DFT (r2SCAN) gives a (112̄0) slab of OSc₃ (space group P6₃22) (11.1 Å thick film) an average nearest-neighbor distance ⟨d_NN⟩ of 2.176 Å, a film thickness measured between the outermost atomic centers of 10.05 Å and a shortest interatomic distance of 2.045 Å.

DFT-PBEsol gives a (010)-oriented film of Cu₃GeO₄ (thickness ≈ 11 Å, indices referred to the ordered cell, S substituted for the outermost O) an average nearest-neighbor distance ⟨d_NN⟩ of 1.904 Å, a thickness d from the bottommost to the topmost atom of 10.58 Å and a nearest-neighbor distance between a substituted site and the rest of the film of 2.151 Å.

DFT (r2SCAN) predicts that the (11-20) surface of BaPdAg2 (space group R-3m) (9.3 Å film) has an average nearest-neighbor distance ⟨d_NN⟩ of 2.841 Å, a film thickness measured between the outermost atomic centers of 7.027 Å and a shortest interatomic distance of 2.692 Å.

DFT (r2SCAN) gives a (110) slab of AlCrMnTi (space group F4̄3m) (4.2 Å thick film) (remark: doubtful) an average nearest-neighbor distance ⟨d_NN⟩ of 2.589 Å, a film thickness measured between the outermost atomic centers of 2.336 Å and a shortest interatomic distance of 2.583 Å.

DFT (r2SCAN) gives the (11-20) surface of Ca4Ag2InGa (space group R-3m) (13.0 Å film) an average nearest-neighbor distance ⟨d_NN⟩ of 3.102 Å, a film thickness measured between the outermost atomic centers of 10.75 Å and a shortest interatomic distance of 2.930 Å.

DFT (r2SCAN) predicts that a (101̄1) slab of Cu₆Pt (space group R3̄m) (3.5 Å thick film) has an average nearest-neighbor distance ⟨d_NN⟩ of 2.317 Å, a film thickness measured between the outermost atomic centers of 2.282 Å and a shortest interatomic distance of 2.282 Å.

DFT (r2SCAN) gives a (010) slab of HfIn₂ (space group Cmmm) (13.5 Å thick film) an average nearest-neighbor distance ⟨d_NN⟩ of 3.020 Å, a film thickness measured between the outermost atomic centers of 11.90 Å and a shortest interatomic distance of 2.957 Å.

DFT (r2SCAN) predicts that a (110) slab of AgCa₂ (space group Pnma) (3.5 Å thick film) has an average nearest-neighbor distance ⟨d_NN⟩ of 3.008 Å, a film thickness measured between the outermost atomic centers of 3.261 Å and a shortest interatomic distance of 2.776 Å.

DFT (r2SCAN) predicts that the (001) surface of FeZn2 (space group Cmcm) (4.2 Å film) has an average nearest-neighbor distance ⟨d_NN⟩ of 2.545 Å, a film thickness measured between the outermost atomic centers of 2.554 Å and a shortest interatomic distance of 2.392 Å.

DFT (r2SCAN) predicts that a (110) slab of CaSr₈ (space group I4/mmm) (17.6 Å thick film) has an average nearest-neighbor distance ⟨d_NN⟩ of 4.180 Å, a film thickness measured between the outermost atomic centers of 14.85 Å and a shortest interatomic distance of 4.154 Å.

DFT (r2SCAN) gives a (101̄1) slab of Rh₂Sn₄Zn (space group R3̄m) (11.1 Å thick film) an average nearest-neighbor distance ⟨d_NN⟩ of 2.628 Å, a film thickness measured between the outermost atomic centers of 9.779 Å and a shortest interatomic distance of 2.556 Å.

DFT (r2SCAN) predicts that a (110) slab of Co₄CuTi₅ (space group P4/mmm) (6.2 Å thick film) (remark: doubtful) has an average nearest-neighbor distance ⟨d_NN⟩ of 2.494 Å, a film thickness measured between the outermost atomic centers of 4.352 Å and a shortest interatomic distance of 2.384 Å.

hybrid DFT (HSE06) gives a (0001) slab of BiO₃Y (space group R3̄) (9.8 Å thick film) an average nearest-neighbor distance ⟨d_NN⟩ of 2.202 Å, a film thickness measured between the outermost atomic centers of 7.526 Å and a shortest interatomic distance of 2.122 Å.

hybrid DFT (HSE06) predicts that a (010) slab of ordered AgTe₀.₅SSe₀.₅ (space group Cmc2₁) (12.6 Å thick film) has an average nearest-neighbor distance ⟨d_NN⟩ of 2.445 Å, a film thickness measured between the outermost atomic centers of 10.78 Å and a shortest interatomic distance of 2.359 Å.

DFT (r2SCAN) predicts that a (112̄0) slab of WB₂ (tungsten diboride) (space group R3̄m) (9.0 Å thick film) has an average nearest-neighbor distance ⟨d_NN⟩ of 1.901 Å, a film thickness measured between the outermost atomic centers of 7.694 Å and a shortest interatomic distance of 1.661 Å.

DFT (r2SCAN) predicts that the (10-11) surface of SrLa2 (space group P-3m1) (9.3 Å film) has an average nearest-neighbor distance ⟨d_NN⟩ of 3.660 Å, a film thickness measured between the outermost atomic centers of 7.409 Å and a shortest interatomic distance of 3.490 Å.

HSE06+D3 predicts that a 2D sheet of MoSSe (space group Pmmn) (2 layers thick) has an average nearest-neighbor distance ⟨d_NN⟩ of 2.421 Å, a thickness d from the bottommost to the topmost atom of 9.801 Å and an average interlayer spacing of 6.459 Å.

hybrid DFT (HSE06) predicts that a (112̄0) slab of CaCu₂S₂ (space group P3̄m1) (11.5 Å thick film) has an average nearest-neighbor distance ⟨d_NN⟩ of 2.421 Å, a film thickness measured between the outermost atomic centers of 9.937 Å and a shortest interatomic distance of 2.258 Å.

DFT (r2SCAN) gives a (112̄0) slab of N₄Nb₃Zr (space group P6̄m2) (6.0 Å thick film) an average nearest-neighbor distance ⟨d_NN⟩ of 2.081 Å, a film thickness measured between the outermost atomic centers of 4.645 Å and a shortest interatomic distance of 2.000 Å.

DFT (r2SCAN) gives a (112̄0) slab of Ag₂Ca₂Ge₂La (space group R3̄m) (9.1 Å thick film) an average nearest-neighbor distance ⟨d_NN⟩ of 2.816 Å, a film thickness measured between the outermost atomic centers of 7.636 Å and a shortest interatomic distance of 2.621 Å.

DFT (r2SCAN) predicts that a (101) slab of Ga₄V₂Zr (space group I4/mmm) (4.0 Å thick film) has an average nearest-neighbor distance ⟨d_NN⟩ of 2.495 Å, a film thickness measured between the outermost atomic centers of 2.430 Å and a shortest interatomic distance of 2.158 Å.

DFT (r2SCAN) predicts that the (110) surface of Sc3HfCu2 (space group P4/mmm) (9.0 Å film) has an average nearest-neighbor distance ⟨d_NN⟩ of 2.693 Å, a film thickness measured between the outermost atomic centers of 7.125 Å and a shortest interatomic distance of 2.623 Å.

DFT-PBEsol gives a (110)-oriented film of AgPt (~8 Å thick ({100} of the parent cubic lattice), outermost Ag replaced by Au) an average nearest-neighbor distance ⟨d_NN⟩ of 2.755 Å, a thickness d from the bottommost to the topmost atom of 6.043 Å and a nearest-neighbor distance between a substituted site and the rest of the film of 2.808 Å.

DFT (r2SCAN) gives a (101̄0) slab of Cu₂GePd₆ (space group P6̄2m) (12.5 Å thick film) an average nearest-neighbor distance ⟨d_NN⟩ of 2.541 Å, a film thickness measured between the outermost atomic centers of 10.82 Å and a shortest interatomic distance of 2.471 Å.